{"formula": "reaction H2* → 2 H* on Al/Sc-terminated Al3Sc(111) precovered with 13.8 N per nm²", "case": "1.16 nm² cell", "xc": "rev-vdW-DF2", "remark": "the surface itself rearranges; counts from the reactant's rearranged layer; the layer is metastable", "breaking H–H bond length in the transition state [angstrom]": 1.06, "imaginary frequency of the transition state (magnitude, rigid slab) [cm-1]": 937, "ZPE correction to the forward barrier [eV]": 0.01}
{"formula": "second transition state for Si-N bond cleavage in the silicon nitride cluster model Si(NH₂)(OH)₂-NHSiH₃ by HF in water", "case": "3 further explicit waters, etchant at 1 mol/L, associative path; at this point: H transfer", "xc": "B3LYP-D4/C-PCM", "Si-N bond distance (bond to the leaving group) [angstrom]": 1.902, "magnitude of the unstable-mode frequency [cm-1]": 865}
{"formula": "the aqueous oxidation of the Si-Si bond of Si(SiH3)(SnH3)(OH)-SiH3 (a cluster model of SiGeSn) by H2O2", "case": "3 further explicit waters, etchant at 1 mol/L, one-step oxidation", "xc": "ωB97M-V/SMD//B3LYP-D4", "remark": "this method missed its lab check; probably too high, as this functional overestimates saddles with a long O-O bond", "Gibbs energy of the transition state relative to the separated reactants (2 Si-O bonds form, Si-Si breaks, O-O breaks and 4 H transfers, 25 °C) [kJ/mol]": 140.0}
{"formula": "fcc PdH", "case": "r2SCAN structure", "xc": "LAK", "remark": "the lattice has imaginary phonons at 295 K in one or more functionals", "product of bulk resistivity and electron mean free path, ρ₀λ, for constant mean free path [×10⁻¹⁶ Ω m²]": 9.01}
{"formula": "Si2N2O", "sg": "Cmc21", "case": "vacancy of N next to a vacancy of Si, charge 0, spin 1/2, about C1 symmetry, nucleus: O with 2 Si at 1.62 to 1.63 Å, 2.67 Å from the atom with the most spin", "xc": "PBEsol on HSE06 geometries", "¹⁷O Fermi contact term [MHz]": -2.34, "oxygen-17 anisotropic hyperfine constant b, defined by A∥ = a + 2b [MHz]": -8.57, "electric quadrupole interaction constant eQV_zz/h of O-17 [MHz]": -4.72, "integrated spin magnetization in the atom's Voronoi volume [electrons]": 0.049}
{"formula": "SiHCl₂(a) → SiHCl(a) + Cl(a) on the Ru(0001) facet", "xc": "rev-vdW-DF2", "remark": "not checked against measurements", "ΔrE for separately adsorbed species [eV]": -0.64}
{"formula": "a-HfO₂ (6.7 OH/nm²)", "case": "reaction O-[C3H9Si]* + Hf(NMe2)4 → O-Hf(NMe2)3* + [C3H9Si]NMe2 (Hf(NMe2)4 = tetrakis(dimethylamido)hafnium) at a full inhibitor layer of (diethylamino)trimethylsilane (bound by SiMe3(NEt2) + H* → SiC3H9* + C4H11N; 2.5 per nm²), 1.19 nm² cell", "xc": "HSE06-D3(BJ)//r2SCAN+rVV10", "remark": "not checked against measurements; one patch of a glass that a learned potential made; other bonds change too", "reaction energy from the separated reactants to the adsorbed products [eV]": -0.30, "net reaction energy with reactants and products at infinite separation [eV]": -0.20}
{"formula": "interstitial oxygen in amorphous indium gallium zinc oxide (In:Ga:Zn = 2:1:3)", "case": "at a site where it rests at charge 0 as a peroxide ion, with O bonded to Zn at 1.95 Å, Zn at 1.97 Å, Zn at 2.43 Å, and O bonded to Zn at 1.95 Å, In at 2.22 Å", "xc": "DFT (r2SCAN)", "remark": "a learned potential made the glass; not checked against measurements, and a related check on crystals missed; a single hole may be bound too weakly; one site in one model; a lower form of another sort isn't counted", "correlation energy U [eV]": -0.68}
{"formula": "H₂SO₄-induced Si–O bond scission in Si(OSiH₃)₂(CH₃)–OSiH₃ (low-k OSG cluster model) in water", "case": "3 further explicit waters, etchant at 1 mol/L, its parts already together, associative path", "xc": "ωB97M-V/SMD//B3LYP-D4", "remark": "this method missed its lab check; the change with temperature is unreliable", "Gibbs free energy barrier at 80 °C (largest rise from the reactants or any preceding minimum) [kJ mol⁻¹]": 93.4, "log10 of the pseudo-first-order Eyring rate constant per bond in s⁻¹ at 80 °C and 1 mol/L preassociated etchant": -0.9, "Gibbs free energy barrier at 160 °C (largest rise from the reactants or any preceding minimum) [kJ mol⁻¹]": 109.2, "log10 of the pseudo-first-order Eyring rate constant per bond in s⁻¹ at 160 °C and 1 mol/L preassociated etchant": -0.2}
{"formula": "the aqueous conversion of [Cu(CN)(H2O)4]⁺ (square pyramidal, doublet, ligand bound by 1 C) to [Cu(CN)(H2O)3]⁺ (square planar, doublet, ligand bound by 1 C)", "case": "balanced by liquid water; ligand, in any protonation state: cyanide", "xc": "ωB97M-V/SMD//B3LYP-D4 with no outer waters", "remark": "not checked against measurements", "standard free energy change ΔG° at 25 °C [kJ mol⁻¹]": 16.1}
{"formula": "InGaZnO₄ quenched into the amorphous state at 270 K ps⁻¹", "case": "H atom (neighbours Zn at 1.60 Å (which has 3 O), Zn at 1.76 Å (3 O); nearest O at 2.64 and 2.67 Å) at an O vacancy holding one H (charge -1; as H on metal; the missing O was bonded to 1 In, 1 Ga and 2 Zn; nearest metals Zn at 1.8 Å, In at 2.0 Å, Ga at 2.2 Å, Zn at 2.3 Å and In at 3.4 Å)", "xc": "DFT (r2SCAN)", "remark": "such values missed their lab check, which had only other elements; a learned potential made the glass; it may ionize in a larger cell; metals trap two of the electrons, and in HSE06 such forms are almost never as stable as charge +1; includes a lasting rearrangement of the glass", "²H QCC (C_Q) [MHz]": 0.048, "asymmetry parameter of the nuclear quadrupole interaction": 0.81}
{"formula": "gaseous Nb(NMe2)", "case": "name: (dimethylamido)niobium", "xc": "ωB97M-V//ωB97X-D3(BJ)", "cation relaxation energy (E_relaxed − E_neutral geometry) [eV]": -0.22, "E(anion//anion) − E(anion//neutral) [eV]": -0.03}
{"formula": "am-Ga₂O₃", "case": "O atom (bonded to 4 Ga; 3.08 Å from the defect) at an O vacancy holding one H (charge +1; as H on metal; the missing O was bonded to 3 Ga; nearest metals Ga at 1.7 Å, Ga at 2.0 Å, Ga at 2.0 Å, Ga at 2.9 Å and Ga at 3.1 Å)", "xc": "HSE06 on r2SCAN geometries", "remark": "such values missed their lab check; a learned potential made the glass; the sign means little, as η is near 1", "¹⁷O quadrupole coupling constant (C_Q) [MHz]": 2.38}
{"formula": "a-Al₂O₃ (7.2 OH/nm²)", "case": "tricarbonyl(trimethylenemethane)ruthenium adsorbed on a full inhibitor layer of ethanol (bound by EtOH + OH* → C2H5O* + H2O; 5.4 per nm²), 1.11 nm² cell", "xc": "r2SCAN+rVV10", "remark": "not checked against measurements; one patch of a glass that a learned potential made; the slab has a lower form", "molecular adsorption energy (negative if bound) [eV]": -0.57}
{"formula": "gas-phase dissociative ionization e⁻ + CuCl(PMe3) → CuCl⁺ + PMe3 + 2 e⁻", "xc": "r2SCAN-D4//ωB97X-D3(BJ)", "remark": "not checked against measurements", "reaction threshold energy from thermochemistry at 0 K [eV]": 12.44}
{"formula": "isolated neutral Ne–As diatomic system", "case": "lowest electronic state found, classical scattering by the repulsive part of the potential, by centre-of-mass energy", "xc": "scalar-relativistic LDA", "remark": "not checked against measurements", "σm at 100 eV [Å²]": 2.71, "σm at 300 eV [Å²]": 1.64, "σm at 1000 eV [Å²]": 0.784, "σm at 3000 eV [Å²]": 0.355}
{"formula": "bixbyite In2O3", "sg": "Ia-3", "case": "Ni on In's site, charge -1, spin 1, on the In site with 6 O at a mean 2.18 Å, about S6 symmetry, nucleus: In with 6 O at 2.15 to 2.23 Å, 3.3 Å from the atom with the most spin, mean of 6 alike", "xc": "r2SCAN on HSE06 geometries", "remark": "the isotropic part lacks core polarization", "Fermi contact hyperfine parameter a of ¹¹⁵In [MHz]": -15.8, "anisotropic ¹¹⁵In hyperfine interaction constant b (A∥ = a + 2b) [MHz]": -0.31}
{"formula": "diamond-cubic Ge", "sg": "Fd-3m", "case": "interstitial H, at the measured lattice, charge -1, C3v symmetry, local vibrational mode: the 2nd highest of 2, a bend or wag of H across its bond to Ge, 2-fold degenerate", "xc": "DFT (r2SCAN)", "remark": "the cell may be too small", "Δω_harm (H→D at the defect) [cm-1]": -215.8, "harmonic frequency ratio r = ω(H)/ω(D) for deuterium substitution of the defect's hydrogen": 1.408}
{"formula": "a single Cu adatom on bare GaAs(110)", "xc": "rev-vdW-DF2", "remark": "the same calculation in r2SCAN+rVV10 missed its lab check on metal adatoms; the adatom is metastable, as it's lower once it enters or rearranges the surface", "energy change on adsorbing an isolated atom on the surface (negative if bound) [eV]": -2.101}
{"formula": "a-In–Ga–Zn–O with cation ratio In:Ga:Zn = 4:2:3", "case": "In atom (bonded to 5 O; 3.51 Å from the defect) at an O vacancy (charge +2; the missing O was bonded to 1 Ga and 2 Zn; nearest metals Zn at 2.0 Å, Ga at 2.1 Å, Zn at 2.3 Å, In at 3.5 Å and Ga at 3.6 Å)", "xc": "LAK on r2SCAN geometries", "remark": "such values missed their lab check, which had only other elements; a learned potential made the glass", "¹¹⁵In quadrupolar coupling constant C_Q [MHz]": 150}
{"formula": "reaction of H₃PO₄ with Hf(OH)₃(OHf(OH)₃) in aqueous solution to form P(O)(OH)₂(OHf(OH)₃) and Hf(OH)₄", "case": "undissociated molecules at 1 mol/L in pure water, no explicit solvent", "xc": "LC-ωPBE-D3(BJ)/SMD//B3LYP-D4", "remark": "checked against only a few measurements", "G(products) − G(reactants) at 25 °C [kJ mol⁻¹]": -24.4}
{"formula": "reaction CO* → C* + O* on Ni-terminated δ-Ni2Si(100) (axes b < a < c)", "xc": "rev-vdW-DF2", "remark": "this method missed its lab check; the surface itself rearranges; a much lower path may exist", "ETS − EIS, with the adsorbed reactant as initial state [eV]": 2.29, "saddle-point energy with respect to the gaseous reactant [eV]": 0.45}
{"formula": "gaseous NbO2", "case": "name: niobium dioxide", "xc": "CCSD(T)//ωB97X-D3(BJ)", "first adiabatic ionization energy [eV]": 7.79}
{"formula": "fluorosilicate glass (SiOF) with 7% F (modelled as Si36F8O68)", "case": "reaction Si-O + HCl → Si-Cl + H-O of one molecule with one Si-O bond, at one 1.59 Å bond picked as typical, with the attacked Si bonded to 1 F and 3 O, and the leaving O to 2 Si at an angle of 153° to the bond", "xc": "r2SCAN+rVV10", "remark": "not checked against measurements; the glass is a bond-switching model", "energy of the pre-reaction complex relative to the gas-phase molecule and the bare glass [eV]": -0.31}